Simulation summary

| Crystal | Space group | System | measured | Functional | Work function [eV] |
|---|---|---|---|---|---|
| Zr2MoN2(001) surface | P4/nmm | - | - | r2SCAN meta-GGA | 1.54 |
| Hf3Al4C6(0001) surface | R-3m | - | - | DFT (PBEsol) | 4.12 |
| CeCoAl4(211) surface | Pmma | - | - | r2SCAN meta-GGA | 3.99 |
| NiAgSn2(02-21) surface | P-3m1 | NM calculation | - | r2SCAN meta-GGA | 4.35 |
| La2MgAl3(01-15) surface | R-3m | - | - | r2SCAN+rVV10 | 3.44 |
| Mo2RuB2(221) surface | Pnnm | - | - | r2SCAN meta-GGA | 4.85 |
| Ca3Pd6Bi5(012) surface | Immm | - | - | r2SCAN meta-GGA | 3.85 |
| Zr6Mn7(100) surface | C2/m | - | - | r2SCAN meta-GGA | 3.82 |
| La3Co2Al3(113) surface | Cmcm | - | - | r2SCAN meta-GGA | 2.98 |
| Y11Pd4Cd9(110) surface | Cmmm | - | - | r2SCAN meta-GGA | 3.32 |
| La5Bi4Se | Immm | (105) surface | - | r2SCAN+rVV10 | 3.38 |
| CuPtSbS2(010) surface | Cmc21 | - | - | r2SCAN meta-GGA | 4.92 |
| Zr2Sn(112) surface | I4/mcm | - | - | r2SCAN+rVV10 | 3.79 |
| titanium digermanide(11-21) surface | P6222 | - | - | r2SCAN meta-GGA | 4.20 |
| omega-phase zirconium(20-21) surface | - | - | Zr (P63/mmc): work function 4.12 eV (thermionic emission) | r2SCAN meta-GGA | 3.19 |
| Li2SrMg10(001) surface | Fmmm | - | - | r2SCAN meta-GGA | 3.28 |
| half-Heusler HfRuSb(100) surface | - | - | - | r2SCAN meta-GGA | 3.70 |
| Pd5Ge(110) surface | C2/m | - | - | RPBE | 4.79 |
| ScCd3(21-30) surface | P63/mmc | - | - | r2SCAN meta-GGA | 4.11 |
| Fe5Co2(11-20) surface | R-3m | - | - | r2SCAN meta-GGA | 4.90 |
| W2Si(011) surface | Fddd | - | - | DFT (PBEsol) | 4.39 |
| CaRh2Si2 | I4/mmm | (103) surface | - | r2SCAN meta-GGA | 3.96 |
| Cu2Au | Cmcm | (151) surface | - | r2SCAN meta-GGA | 4.80 |
| PrAuSb2(111) surface | P4/nmm | - | - | r2SCAN+rVV10 | 4.28 |
| HfTi2C3 | Immm | (103) surface | - | r2SCAN meta-GGA | 4.39 |
| Sc8CN3(0001) surface | R-3m | - | - | r2SCAN meta-GGA | 4.41 |
| La2IrCu3(11-20) surface | R-3m | - | - | r2SCAN meta-GGA | 2.80 |
| RaAg(0001) surface | P63/mmc | - | - | r2SCAN+rVV10 | 2.49 |
| WGe2 | I4/mmm | (001) surface | - | r2SCAN meta-GGA | 4.58 |
| Cu15Zn4In(115) surface | P4/mmm | - | - | r2SCAN meta-GGA | 4.77 |
| Nb5S4(310) surface | I4/m | - | - | r2SCAN+rVV10 | 3.79 |
| Y2AlS(101) surface | Cmcm | - | - | r2SCAN meta-GGA | 3.32 |